First-principles data

Crystal & Space group & expt. & Theory & r2SCAN high-frequency relative permittivity \\
\hline
actinium oxyfluoride & F4̄3m, cubic & - & DFT (r2SCAN) & 3.32 \\
NaVO₂(OH)₂ & Fdd2, orthorhombic & - & DFT (r2SCAN) & 2.76 \\
Hf₂N₂IBr & P2₁/m, monoclinic & - & DFT (r2SCAN) & 5.59 \\
strontium hydrogen selenite & P1̄, triclinic & - & DFT (r2SCAN) & 2.95 \\
post-aragonite barium carbonate & - & - & DFT (r2SCAN) & 3.06 \\
Mo₃S₆I₂ & P6̄2m, hexagonal & - & DFT (r2SCAN) & 8.11 \\
aluminium oxychloride & Pmmn, orthorhombic & - & DFT (r2SCAN) & 2.91 \\
AcScO₃ & R3̄c, rhombohedral & - & DFT (r2SCAN) & 4.54 \\
AgAlGeSe₄ & I4̄, tetragonal & - & DFT (r2SCAN) & 6.61 \\
2H-aluminium phosphide & - & AlP (zinc-blende, F-43m): electronic permittivity = 7.5 & DFT (r2SCAN) & 7.37 \\
KNa₂AlV₂O₈ & P3̄m1, trigonal & - & DFT (r2SCAN) & 3.25 \\
CaMg2Cl6 & P-31m & - & DFT (r2SCAN) & 2.72 \\
Cs₂KBiCl₆ & P2₁/c, monoclinic & - & DFT (r2SCAN) & 2.80 \\
MgAl₂Se₄ & R3̄m, rhombohedral & - & DFT (r2SCAN) & 5.28 \\
Be2SiO4 & R-3 & - & DFT (r2SCAN) & 2.74 \\
CdCl2-type CdBr2 & R-3m & - & DFT (r2SCAN) & 3.82 \\
CsAlSiO₄ & F4̄3m, cubic & - & DFT (r2SCAN) & 2.48 \\
BaAg₂Cl₄ & I422, tetragonal & - & DFT (r2SCAN) & 3.38 \\
zirconium pyroarsenate & P2₁/c, monoclinic & - & DFT (r2SCAN) & 2.98 \\
Li₂MgO₂ & P3̄m1, trigonal & - & DFT (r2SCAN) & 2.88 \\
ScOF & Pbca & - & DFT (r2SCAN) & 3.51 \\
Ag₃VS₄ & Pmn2₁, orthorhombic & - & DFT (r2SCAN) & 10.07 \\
thallium cadmium chloride & Pnma, orthorhombic & - & DFT (r2SCAN) & 3.94 \\
sodium disilicate & P2₁/c, monoclinic & - & DFT (r2SCAN) & 2.30 \\